Calculated properties

CdZn3Se4 in P-43m, cubic, chlorine at an interstitial site by DFT (r2SCAN) -> lattice volume expansion due to a single chlorine interstitial 25.7 Å^3, change in total magnetic moment of the cell on adding one Cl atom 1 μ_B
MgHg4Te5 in I-4m2, tetragonal, chlorine at an interstitial site by r²SCAN+rVV10 -> lattice volume expansion due to a single chlorine interstitial 22.0 Å^3, change in total magnetic moment of the cell on adding one Cl atom 0.00 μ_B
inverse spinel Zn2SnO4 in Imma, orthorhombic, chlorine at an interstitial site by DFT (r2SCAN) -> lattice volume expansion due to a single chlorine interstitial 18.6 Å^3, change in total magnetic moment of the cell on adding one Cl atom 1 μ_B
Ge2AsTe6 in C2/c, monoclinic, chlorine at an interstitial site by r²SCAN+rVV10 (remark: with one Te atom pushed out of its site) -> lattice volume expansion due to a single chlorine interstitial 62.7 Å^3
Al5Ge in Cmmm, interstitial Cl by DFT (r2SCAN) -> lattice volume expansion due to a single chlorine interstitial 44.2 Å^3, change in total magnetic moment of the cell on adding one Cl atom 0.00 μ_B
Zr5CN4 in R-3m, rhombohedral, chlorine at an interstitial site by DFT (r2SCAN) -> lattice volume expansion due to a single chlorine interstitial 23.4 Å^3, change in total magnetic moment of the cell on adding one Cl atom 0.00 μ_B
Ti3SiN2 in P63/mmc, interstitial Cl by DFT (r2SCAN) -> lattice volume expansion due to a single chlorine interstitial 19.7 Å^3, change in total magnetic moment of the cell on adding one Cl atom 0.00 μ_B
Y2(CN2)3 in C2/m, interstitial Cl by DFT (r2SCAN) -> lattice volume expansion due to a single chlorine interstitial 11.4 Å^3, change in total magnetic moment of the cell on adding one Cl atom 1 μ_B